First-principles data

1. Ga₃LiNa₂S₃Se₃ in P31m, No. 157, P31m order with 33% unlike pairs: SevenNet-l3i5 (machine-learned potential) energy difference ΔE with respect to the P31m arrangement having 67% dissimilar-atom pairs -2.627 meV atom⁻¹